r2SCAN meta-GGA run on ordered Ru2Ge0.5Si0.5 in P4/mmm finished: lowest zone-centre optic mode frequency (negative when imaginary) = 100.4 cm-1
PET-MAD-S 1.6 (machine-learned potential) run on TaAgGa in P4/nmm finished: elastic tensor component C44 = 37.90 GPa, Poisson's ratio (Voigt–Reuss–Hill average) = 0.375, longitudinal acoustic velocity (polycrystalline average) = 3.766 km s⁻¹, isotropic aggregate VS = 1.684 km s⁻¹, Debye temperature from elastic constants = 219.7 K
r²SCAN+rVV10 run on In4Ga2Sb3As3 in P3m1 (remark: doubtful: it includes the strain energy of another functional's geometry) finished: formation energy from the elements = -0.2 eV/atom
r2SCAN meta-GGA run on La2Rh3Ni in R-3m finished: V/N = 18 Å3/atom